Simulation summary

Calculations on InTeCl (P21/c) with r2SCAN+rVV10 shifted to the HSE06 gap yield a refractive index along a* (λ = 589 nm) of 2.63, a real part of the refractive index for E ∥ b at 589 nm of 2.77 and a refractive index n_c at 589 nm of 2.80.
With r2SCAN shifted to the HSE06 gap, we obtain for LiLa4RhO8 (Cmmm) a refractive index along the a axis at 589 nm of 2.31, a real part of the refractive index for E ∥ b at 589 nm of 2.10 and a refractive index n_c at 589 nm of 2.36.
With r2SCAN shifted to the HSE06 gap, we obtain for Sr₃Zr₂O₇ (I4/mmm, No. 139) a n_o(589 nm) of 1.96 and a refractive index n_c at 589 nm of 1.98.
With r2SCAN+U shifted to the HSE06 gap, we obtain for CsMoF4 (P21/c) a refractive index approximately perpendicular to (001) at a wavelength of 589 nm of 1.61, a real part of the refractive index for E ∥ b at 589 nm of 1.61 and a n(589 nm) at 5° from the a axis of 1.63.
With r2SCAN+rVV10 shifted to the HSE06 gap, we obtain for C₃₈H₂₄Co₂N₆O₁₀ (P1̄, No. 2) a n(589 nm) at 25° from the a axis of 1.56, a refractive index at 589 nm in a direction 30° from the b axis of 1.95 and a n(589 nm) at 55° from c of 2.10.
With r2SCAN+rVV10 shifted to the HSE06 gap, we obtain for Na5TaS4Cl2 (Amm2) a refractive index along the a axis at 589 nm of 1.95, a real part of the refractive index for E ∥ b at 589 nm of 1.99 and a refractive index n_c at 589 nm of 2.00.
With r2SCAN shifted to the HSE06 gap, we obtain for Nd2ONCl (P3m1) a n_o(589 nm) of 2.24 and a refractive index n_c at 589 nm of 2.21.
With r2SCAN+rVV10 shifted to the HSE06 gap, we obtain for SrTeCl₆ (R3̄, No. 148) a n_o(589 nm) of 2.18 and a refractive index n_c at 589 nm of 2.16.